Simulation summary

We ran HSE06 ΔSCF on r2SCAN+rVV10 geometries on an N atom (in C9H24HfN3; bonded to 2 C and Hf, and to Zr of the surface; one of 2 alike) of the adsorbed product of the step O-H* + Hf(NEtMe)4 → O-Hf(NEtMe)3* + HNEtMe on monoclinic ZrO2(-111) hydroxylated to 4.5 bridged OH groups/nm² (θ = 0.75 nm⁻²) (remark: not checked against measurements; the product may have lower forms) and found that its E_B(N 1s) − E_B(N 1s of N bonded to 2 C and one Hf in gaseous TEMAH) is -0.21 eV. We ran r2SCAN ΔSCF on N on Si's site in beta-Si3N4 in P63/m (charge -1, atom: N with 2 Si at 1.62 to 1.63 Å, 1.8 Å from the defect) (remark: such values missed their lab check) and found that its N 1s core-level shift relative to the same site in the perfect crystal is -3.02 eV, its N 1s XPS chemical shift vs. the mean of all nitrogen sites in the defect-free crystal is -3.33 eV, its N 1s initial-state CLS vs. the equivalent site in defect-free bulk is -2.76 eV and its final-state term of the N 1s CLS (referenced to the equivalent site in the defect-free bulk) is -0.26 eV. When an N atom (in C6H20N3Sn, which has no bond to the surface; bonded to H, 2 C and Sn; donating an H bond to O; one of 2 alike) of reacted Sn(NMe2)4 (split into C6H20N3Sn (with H2 from the slab, with no bond to the surface) and C2H7N (with H from the slab, with no bond to the surface)) on TiN(111) covered by 2/3 ML O + 1/3 ML OH, both on the N sites that continue the bulk lattice (θ = 1.08 nm⁻²) is calculated with PBEsol ΔSCF on r2SCAN+rVV10 geometries (remark: not checked against measurements; an idealized termination; other products may be lower; the hole is probably overscreened in this small cell), the vacuum-referenced N 1s binding-energy shift (using the adsorbate-free surface work function) relative to N bonded to 2 C and Sn in gaseous Sn(NMe2)4 is 0.36 eV. We ran HSE06 ΔSCF on an N atom (bonded to 4 Si at 1.79 to 1.97 Å; 1.9 Å into the amorphous Si3N4 from the interface) in a stack of (001)Si/Si3N4 structure (remark: atoms' shifts narrowly missed their lab check; one small model of the interface) and found that its N 1s core-level shift with respect to the mean binding energy in the a-Si3N4 interior is 1.36 eV. We ran HSE06 ΔSCF on r2SCAN+rVV10 geometries on an N atom (in C9H17N2Zr; bonded to 2 C and Zr; one of 2 alike) of the adsorbed product of the step O-H* + ZrCp(NMe2)3 → O-Zr(C5H5)(NMe2)2* + HNMe2 on hydroxylated α-Al2O3(0001) (15.3 bridging OH/nm²) (θ = 0.73 nm⁻²) (remark: not checked against measurements; the product may have lower forms) and found that its N 1s binding energy shift with respect to N bound to 2 C and one Zr in gas-phase CpZr(NMe2)3 is -1.72 eV. When the (V_N + Ge_Al) complex in wurtzite aluminum nitride in P63mc, hexagonal (charge +2, atom: N with 3 Al at 1.91 to 1.93 Å and 1 Ge at 1.92 Å, 1.9 Å from the defect) is calculated with PBEsol ΔSCF on r2SCAN geometries (remark: such values missed their lab check), the E_B(N 1s) − E_B(N 1s, perfect crystal) is 1.28 eV. We ran HSE06 ΔSCF on r2SCAN geometries on the (F_i + Al_Ga) complex in wurtzite gallium nitride in P63mc, hexagonal (charge -1, atom: N with 3 Ga at 1.91 to 2.01 Å, 1 Al at 1.96 Å and 1 F at 2.36 Å, 2.0 Å from the defect) (remark: such values missed their lab check) and found that its E_B(N 1s) − E_B(N 1s, perfect crystal) is -0.90 eV. When an N atom (bonded to 3 Si at 1.73 to 1.80 Å; 1.8 Å from the defect's centre; 1.7 Å into the amorphous Si3N4 from the interface at the N face (000-1) of Al0.25Ga0.75N) at a Si dangling bond (backed by three N) (charge +1; 0.6 Å into the amorphous Si3N4 from the interface at the N face (000-1) of Al0.25Ga0.75N) in a stack of Al0.25Ga0.75N with Si3N4 films on its polar faces is calculated with r2SCAN ΔSCF on HSE06 geometries (remark: atoms' shifts narrowly missed their lab check; one small model of the interface), the change in the same atom's N 1s binding energy on introducing the defect is 0.60 eV.